First-principles data

1. anatase titanium dioxide (I4$_{1}$/amd, tetragonal), point defect N$_\text{O}$, charge +2, spin 1/2, about Cs symmetry, nucleus: Ti with 5 O at 1.84 to 1.96 Å and 1 N at 2.08 Å, 2.08 Å from the atom with the most spin: r²SCAN on HSE06 geometries (remark: this charge is never the stable one) C$_{Q}$(⁴⁷Ti) 34.5 MHz, N↑ − N↓ in the atom's Voronoi cell -0.008 electrons
2. monoclinic HfO2 (P21/c), Ti on Hf's site next to a vacancy of O, charge 0, spin 1, on the O site with 3 Hf at a mean 2.08 Å, about C1 symmetry, nucleus: Ti with 6 O at 2.04 to 2.26 Å, part of the defect and with the most spin: HSE06 (remark: not checked against measurements; the sign means little, as η is near 1) C$_{Q}$(⁴⁷Ti) -40.8 MHz, EFG asymmetry parameter η 0.99